Calculated properties

Task: estimate the r2SCAN+U result for Ce2 O9 Si1 Ti2 (C2/m).
Answer: formation enthalpy -3.54 eV/atom

Task: estimate the r2SCAN meta-GGA result for Ag1 Ba8 Pt4 (Cm).
Answer: Ba-5d N(EF) per eV per Ba atom 0.42, Pt-5d N(EF) per eV per Pt atom 0.031 and Ag-4d N(EF) per eV per Ag atom 0.009

Q: What does r2SCAN+SOC give for Ca5 F1 P3 (P6₃/mcm)?
A: The valence-band spin splitting Δv is 0.00 meV, the k-linear spin-splitting coefficient of the valence band is 0.00 eV Å, the conduction-electron spin splitting is 0.00 meV and the linear spin-splitting coefficient of the conduction band is 0.00 eV Å.

Task: estimate the r2SCAN+rVV10 result for Cl4 Li1 Lu1 (P2/c).
Answer: mean Bader effective charge QB of Li 0.92 e, mean Bader effective charge QB of Lu 2.14 e and mean Bader effective charge QB of Cl -0.77 e

Q: What does r2SCAN+rVV10 give for Ag1 As1 Se3 Sn1 (P2₁/m)?
A: The me* along b is 0.16 m₀, the electron effective mass at 9° from the c axis is 0.57 m₀ and the electron effective mass at 9° from the normal to the bc plane is 0.90 m₀.

Task: estimate the r2SCAN meta-GGA result for B1 Nb4 Se5 (C2/m).
Answer: density of states at the Fermi energy 0.21 per eV per atom

Task: estimate the r2SCAN+rVV10 result for BaSb2Cl12 (P1).
Answer: average Bader volume per Ba atom 27.3 Å³, average Bader volume per Sb atom 12.4 Å³ and average Bader volume per Cl atom 30.5 Å³

Task: estimate the r2SCAN+rVV10 result for AuGaSe2 (I-42m).
Answer: average Bader volume per Au atom 27.7 Å³, average Bader volume per Ga atom 14.3 Å³ and average Bader volume per Se atom 30.6 Å³

Task: estimate the r2SCAN+rVV10 result for Se2 Tb1 Tl1 (R-3m).
Answer: energy offset between the first and second valence bands 1.01 eV

Q: What does r2SCAN meta-GGA give for Al1 Co1 Si1 (P2₁/m)?
A: The absorption cross section per unit volume of a small sphere in water from 400 to 700 nm is 14 μm²/μm³ and the absorption cross section per unit volume of a small sphere in water from 700 to 1350 nm is 7.7 μm²/μm³.

Task: estimate the r2SCAN+U result for BaAg4Cu3F12 (Im-3).
Answer: magnetic moment per atom 0.15 μB/atom

Q: What does r2SCAN meta-GGA give for O6 Pu1 Rb1 U1 (C2/m)?
A: The energy above hull (E_hull) is 80 meV per atom, the cohesive energy is 5.93 eV/atom, the crystallographic density Dx is 6.38 g/cm^3 and the SOC-corrected formation energy is -3.055 eV/atom.

Task: estimate the r2SCAN+U result for Mo1 O6 V2 (P4₂/mnm).
Answer: imaginary part of the interband dielectric function at 0.5 eV 6.7, imaginary part of the interband dielectric function at 0.75 eV 5.7, imaginary part of the interband dielectric function at 1 eV 4.3, imaginary part of the interband dielectric function at 1.25 eV 4.1, imaginary part of the interband dielectric function at 1.5 eV 4.1 and imaginary part of the interband dielectric function at 2 eV 1.9

Task: estimate the r2SCAN meta-GGA result for Nb1 Ni2 Sn1 (Fm-3m) (remark: metallic, and in good metals electrons carry most of the heat).
Answer: B/G 4.05, vl 5.17 km s⁻¹, speed of sound (transverse waves) 2.23 km s⁻¹, mean acoustic wave velocity 2.52 km s⁻¹, Debye characteristic temperature 307 K and minimum lattice thermal conductivity 0.90 W/(m·K)
As measured, it has a Debye temperature of 208 K (Heusler).

Task: estimate the HSE06 hybrid DFT result for PbN2S2 (P212121).
Answer: calculated energy band gap 1.73 eV

Task: estimate the r2SCAN meta-GGA result for Al1 Ni7 (Fm-3m).
Answer: imaginary part of the interband dielectric function at 3 eV 11 and imaginary part of the interband dielectric function at 5 eV 6.3

Q: What does r2SCAN+rVV10 give for Ca6 S5 (C2/m)?
A: The B/G is 1.41, the vl is 6.52 km s⁻¹, the speed of sound (transverse waves) is 3.93 km s⁻¹, the mean acoustic wave velocity is 4.35 km s⁻¹, the Debye characteristic temperature is 444 K and the minimum lattice thermal conductivity is 0.94 W/(m·K).

Task: estimate the HSE06 hybrid DFT result for NiTeO4 (Imma).
Answer: calculated smallest direct band-gap energy Eg,dir 2.82 eV and calculated Eg^SOC 2.82 eV

Task: estimate the HSE06 hybrid DFT result for Br1 Cl3 Cu1 Fr2 (I4mm).
Answer: calculated energy band gap 0.83 eV

Q: What does r2SCAN+rVV10 give for Hf3 Se8 Zr1 (R-3m)?
A: The electron effective mass for density of states calculations is 1.1 m₀, the conduction-band effective DOS at room temperature is 2.9e+19 cm⁻³, the energy separation to the next conduction band is 0.00 eV, the effective mass (holes) is 0.37 m₀, the density of states effective mass of holes is 0.92 m₀ and the 300 K effective density of valence-band states NV is 2.2e+19 cm⁻³.

Q: What does r2SCAN meta-GGA give for Ag1 In1 Ti4 (Cmmm)?
A: The density of states at the Fermi energy is 0.58 per eV per atom.

Task: estimate the r2SCAN+rVV10 result for Cd1 Cs1 Na1 Se2 (I-4m2).
Answer: calculated smallest direct band-gap energy Eg,dir 1.81 eV

Task: estimate the r2SCAN meta-GGA result for Ga1 Sc6 Sn2 (P-62m).
Answer: fractional change in magnetic moment per fractional change in volume 0.11 and bulk modulus −V(∂P/∂V) 73.0 GPa

Q: What does r2SCAN+rVV10 give for Ba3 P4 W1 (Pbca)?
A: The me*[100] is 0.97 m₀, the me* along b is 2.7 m₀ and the conduction-band effective mass along c is 3.1 m₀.